- orthorhombic Cd4Zn4Se7Te (space group Pmm2): PET-OMat-S (machine-learned potential) V/N 27.4 Å3/atom